formula, space group, functional, surface formation energy [J m⁻²]
GeSiO(PO4)2(010) surface, P1, DFT-r2SCAN, 0.7